Calculated properties

* CuAl (Pnma), (100) surface, ending in Al over Cu: r2SCAN work function 4.3 eV
* As5Te7I (Cm), (10-1) surface, ending in I over Te, from the bulk band edges: HSE06 electron affinity 4.3 eV
* orthorhombic Ba2MnS3(100) slab (Pnma), top layer Ba, then S (out of MnS), Ba, S, Mn (out of MnS) and S: r2SCAN+rVV10 surface energy 0.8 J/m2
* orthorhombic CaGa2O4 (Pna21), Ga monovacancy (V_Ga), 4a site (0.15, 0.24, 0.35), most favorable growth conditions for the defect: r2SCAN with HSE06 band edges (remark: further charges may be stable) formation energy with Fermi level at valence band top (charge -3) 12.24 eV